Simulation summary

With r²SCAN with HSE06 band edges, we obtain for a vanadium-for-zinc substitution in ZnInGaO<sub>4</sub> (R3m, #160) (remark: an unsure finite-size correction; such peaks were too low in GaN; this method missed its lab check on levels) an emission maximum assuming radiative hole capture by a center of charge +2 of 0.79 eV.
With r²SCAN-D4/SMD//B3LYP-D4 with 12 explicit outer waters, we obtain for the aqueous equilibrium [Ge(C6H4O2)(OH)2(H2O)] + C6H6O2 ⇌ [Ge(C6H4O2)2(H2O)2] + H2O (ligand, in any protonation state: catecholate) (remark: not checked against measurements, and ωB97M-V/SMD's mean absolute error on binding constants is 1.8 log units) a log K<sub>eq</sub> at 25 °C of 6.8.